ZnTlN3O6 (R3), on the lattice of CdTlN3O6 by r2SCAN meta-GGA (remark: doubtful) -> directionally averaged hole effective mass (harmonic mean) 1.620 m0
ZrSe2O6 (P-3m1), +3% biaxial strain in the (0001) plane, other dimensions held by r²SCAN+D3(BJ) -> directionally averaged hole effective mass (harmonic mean) 1.779 m0, average in-plane stress (tensile positive) 5.861 GPa
AgH2OCl (Pmma) by DFT-LDA (remark: doubtful) -> directionally averaged hole effective mass (harmonic mean) 1.017 m0
B7As3Sb4 (R3), -3.6% biaxial strain in the (0001) plane, other dimensions held by mTASK -> directionally averaged hole effective mass (harmonic mean) 0.195 m0
Pb2Al2O5 (Immm) by DFT (PBEsol) -> directionally averaged hole effective mass (harmonic mean) 1.906 m0
BeCd3S4 (I-42m), +1% uniaxial strain along [110] by DFT (PBEsol) -> directionally averaged hole effective mass (harmonic mean) 0.381 m0, strain energy per atom 0.406 meV atom⁻¹, uniaxial stress σ (positive in tension) 0.689 GPa
Ba2AgSbO6 (I4/m), +2.4% uniaxial strain along [001] by HSE06 hybrid DFT (remark: doubtful: two programs disagree under PBEsol) -> directionally averaged hole effective mass (harmonic mean) 2.378 m0
TaNb2Se6H3 (Cc) by rVV10 (remark: doubtful: two programs disagree under rVV10) -> directionally averaged hole effective mass (harmonic mean) 2.054 m0
dibarium trisilicate (P21) by r²SCAN+D3(BJ)-ATM (remark: doubtful) -> directionally averaged hole effective mass (harmonic mean) 5.212 m0
KCO2H (Cmcm), +2% biaxial strain in the (100) plane by AM05 -> directionally averaged hole effective mass (harmonic mean) 2.577 m0
CIn4Cl6O (R3m) by r²SCAN+rVV10 (remark: doubtful) -> directionally averaged hole effective mass (harmonic mean) 1.124 m0
C22H12S2 (P21), at 2 GPa by r²SCAN+D3(BJ) -> directionally averaged hole effective mass (harmonic mean) 1.921 m0
Rb2CaMn2Te4 (C2/m) by DFT (PBEsol) -> directionally averaged hole effective mass (harmonic mean) 0.645 m0, highest spin magnetic moment among all atomic sites 3.923 μB
BeCu2GeTe4 (I-4) by TASK -> directionally averaged hole effective mass (harmonic mean) 0.234 m0
PF4 (P1), on the lattice of AsF4 by rev-vdW-DF2 (remark: doubtful) -> directionally averaged hole effective mass (harmonic mean) 5.793 m0
C8H6Se2 (P21/c), at 1 GPa by GLLB-SC -> directionally averaged hole effective mass (harmonic mean) 2.524 m0
trigonal selenium (P3121), +4.5% uniaxial strain along [11-20] by DFT-LDA (remark: doubtful: it relaxed to a cell whose proportions differ from the given one's by over 8%) -> directionally averaged hole effective mass (harmonic mean) 0.177 m0, strain energy per atom 3.697 meV atom⁻¹, uniaxial stress σ (positive in tension) 1.057 GPa [experimental value: unstrained Se (trigonal, P3121): hole mass = 1.4 m_e (density-of-states)]
niobium pentoxide (P-1), at 16 GPa by rev-vdW-DF2 -> directionally averaged hole effective mass (harmonic mean) 1.025 m0
NaHCl2 (Pnnm) by TASK -> directionally averaged hole effective mass (harmonic mean) 2.010 m0
WO3 (Pbcn), -3% biaxial strain in the (001) plane, other dimensions held by DFT (PBEsol) (remark: doubtful) -> directionally averaged hole effective mass (harmonic mean) 1.774 m0
Cs2Cu2HfSe4 (P1) by r2SCAN meta-GGA (remark: doubtful) -> directionally averaged hole effective mass (harmonic mean) 0.985 m0
AlGaSSe2 (Cm), Cm order with 57% unlike pairs by WC -> directionally averaged hole effective mass (harmonic mean) 1.177 m0
cinnabar (HgS) (P3221), at 1.5 GPa by rev-vdW-DF2 -> directionally averaged hole effective mass (harmonic mean) 1.188 m0
C16H4F10N4 (P-1), at 1 GPa by r²SCAN+rVV10 (remark: doubtful) -> directionally averaged hole effective mass (harmonic mean) 2.280 m0
Li2ReI6 (P-31m) by rVV10 (remark: not the ground state; doubtful) -> directionally averaged hole effective mass (harmonic mean) 1.149 m0
LiBrF6 (R-3m) by AM05 -> directionally averaged hole effective mass (harmonic mean) 1.394 m0
K2TaNbO6 (Cm), +1% uniaxial strain along [001] by r2SCAN meta-GGA (remark: doubtful) -> directionally averaged hole effective mass (harmonic mean) 1.652 m0
SrZrWO6 (P312) by r2SCAN meta-GGA (remark: doubtful) -> directionally averaged hole effective mass (harmonic mean) 3.233 m0
C4H16B5NO11 (P1), +0.75% biaxial strain in the (001) plane by HSE12 (remark: doubtful) -> directionally averaged hole effective mass (harmonic mean) 7.678 m0
yttrium oxyiodide (R-3m), +2.4% biaxial strain in the (0001) plane, other dimensions held by r²SCAN+D3(BJ) -> directionally averaged hole effective mass (harmonic mean) 0.827 m0, strain energy per atom 11.15 meV atom⁻¹, average in-plane stress (tensile positive) 3.103 GPa
CaPb2SnTe3S (Pm) by DFT (PBEsol) -> directionally averaged hole effective mass (harmonic mean) 0.116 m0
Na2ZnSnSe4 (Fmm2) by r2SCAN meta-GGA -> directionally averaged hole effective mass (harmonic mean) 0.738 m0, ΔE relative to the I-42m ordered structure (100% unlike pairs) 23.21 meV atom⁻¹